| formula | symmetry | method | volume [Å³ per atom] |
|---|---|---|---|
| Ti₂VC₃ | Immm | PET-OMat-S (machine-learned potential) | 9.8 |